We ran GGA-PBEsol on the (010) surface of In2GaAl2P5 [Cm] (4.0 Å film) and found that its surface energy γ is 0.7 J m-2.

When the (110) surface of CsSrCl3 [Cmcm] (4.1 Å film) is calculated with PBE+D3 (remark: doubtful: it includes the strain energy of another functional's geometry), the surface energy γ is 0.4 J m-2.

When the (11-20) surface of α-Zr [P63/mmc] (6.4 Å film) is calculated with DFT-LDA (remark: doubtful: it includes the strain energy of another functional's geometry), the surface energy γ is 1.9 J m-2. As measured, Zr (α (hcp), P63/mmc) has a mean surface energy of 1.9 J/m².

When the (100) zirconium silicon telluride surface [No. 129] (9.3 Å film) is calculated with GGA-PBEsol, the surface energy γ is 1.6 J m-2.

When the (010) IrAgTe4 surface [No. 14] (6.6 Å film) is calculated with PET-MAD-S 1.6 (machine-learned potential), the surface energy γ is 0.3 J m-2.

When the (110) MnFePtGa surface [No. 216] (4.2 Å film) is calculated with GGA-PBE, the surface energy γ is 1.5 J m-2.

We ran PET-OMAD-S (machine-learned potential) on the (110) chalcopyrite magnesium silicon arsenide surface (10.5 Å film) and found that its surface energy γ is 0.7 J m-2.

We ran PET-OMAD-S (machine-learned potential) on the (001) surface of MoSi2-type Au2Al [I4/mmm] (4.4 Å film) and found that its surface energy γ is 1.3 J m-2.

We ran GGA-PBE on the (001) surface of β-TaNO [P21/c] (5.2 Å film) and found that its surface energy γ is 1.3 J m-2.

We ran GGA-PBEsol on the (001) rock-salt yttrium monoarsenide surface (8.7 Å film) and found that its surface energy γ is 0.8 J m-2.

We ran GGA-PBE on the (010) TiNbMo2 surface [No. 44] (8.9 Å film) and found that its surface energy γ is 2.4 J m-2.

When the (010) surface of MnP-type PdSi [Pnma] (6.9 Å film) is calculated with GGA-PBE (remark: doubtful: it includes the strain energy of another functional's geometry), the surface energy γ is 1.4 J m-2.

When the (001) cadmium monoxide surface [No. 225] (7.0 Å film) is calculated with GGA-PBEsol, the surface energy γ is 0.7 J m-2. When CdO (Fm-3m) is measured, the mean surface energy is 0.5 J/m² (rough surface enthalpy from heat of dissolution of powder, heat of solution calorimetry).

We ran r2SCAN+D3(BJ)-ATM on the (0001) hexagonal lanthanum(III) oxide surface (6.2 Å film) and found that its surface energy γ is 0.9 J m-2.

When the (11-20) AuCu surface [No. 187] (5.7 Å film) is calculated with r2SCAN meta-GGA, the surface energy γ is 1.1 J m-2.

When the (100) surface of TiNbGe2Si2 [C2] (6.4 Å film) is calculated with PET-OMat-S (machine-learned potential), the surface energy γ is 1.6 J m-2.

When the (001) dititanium nitride surface [No. 141] (4.4 Å film) is calculated with DFT-LDA, the surface energy γ is 2.1 J m-2.

When the (0001) surface of hcp Ag [P63/mmc] (7.2 Å film) is calculated with PET-OMat-S (machine-learned potential), the surface energy γ is 0.7 J m-2. Measurements on Ag (Fm-3m) find a mean surface energy of 1.14 J/m² (crystal-vapour).

We ran optB88-vdW on the (11-20) CSi3 surface [No. 156] (8.4 Å film) and found that its surface energy γ is 0.8 J m-2.

When the (0001) surface of hcp Cu [P63/mmc] (4.1 Å film) is calculated with GGA-PBEsol, the surface energy γ is 1.6 J m-2. In experiments on Cu (fcc, Fm-3m), the mean surface energy is 1.7 J/m².

We ran GGA-PBE on the (0001) Nb3Te4 surface [No. 176] (5.5 Å film) and found that its surface energy γ is 0.7 J m-2.

When the (11-20) BaHfO2 surface [No. 160] (7.4 Å film) is calculated with GGA-PBE, the surface energy γ is 0.0 J m-2.

When the (11-20) gallia surface [No. 148] (5.1 Å film) is calculated with GGA-PBE, the surface energy γ is 1.0 J m-2.

We ran GGA-PBEsol on the (11-20) PdNi surface [No. 166] (5.3 Å film) and found that its surface energy γ is 2.1 J m-2.

We ran GGA-PBE on the (010) surface of Zr2Ti2NbN5 [Immm] (8.8 Å film) (remark: doubtful: it includes the strain energy of another functional's geometry) and found that its surface energy γ is 1.2 J m-2.

When the (001) germanium oxide surface [No. 141] (9.1 Å film) is calculated with PBE+D3(BJ) (remark: doubtful: it includes the strain energy of another functional's geometry), the surface energy γ is 1.9 J m-2.

When the (010) Na2MnCl4 surface [No. 55] (11.8 Å film) is calculated with CHGNet 0.3.0 (machine-learned potential), the surface energy γ is 0.2 J m-2.

When the (100) Ga3Al2PSb4 surface [No. 44] (4.2 Å film) is calculated with GGA-PBEsol, the surface energy γ is 0.5 J m-2.

We ran SevenNet-0 (machine-learned potential) on the (11-20) NiCu3 surface [No. 166] (6.2 Å film) and found that its surface energy γ is 1.6 J m-2.

When the (111) antifluorite disodium telluride surface (8.4 Å film) is calculated with GGA-PBEsol, the surface energy γ is 0.2 J m-2.

We ran EAM (force field) on the (010) surface of Au2Ag [Immm] (4.1 Å film) and found that its surface energy γ is 1.0 J m-2.

We ran GGA-PBEsol on the (001) titanium surface [No. 225] (10.1 Å film) and found that its surface energy γ is 1.8 J m-2. Experiment gives Ti (P63/mmc) a mean surface energy of 1.7 J/m².